| Formula | Symmetry | Case | Theory | Result |
|---|---|---|---|---|
| B3 BeSe | - | Fe_Be center, site fraction 1/27 | DFT-PBEsol | net spin moment of the cell 4.001 μB; largest spin moment on one atom 3.149 μB |
| D1a WNi4 | - | (101)-oriented surface, 9.0 Å thick | DFT-r2SCAN | work function 4.8 eV |
| In2GaP2As | Cm, No. 8 | (010)-oriented surface, 4.1 Å thick | SCAN+rVV10 | ionization energy 5.5 eV |
| intermetallic LiScPdSn | F-43m, No. 216 | - | PET-OMAD-S (machine-learned potential) | energy of formation -0.8 eV/atom |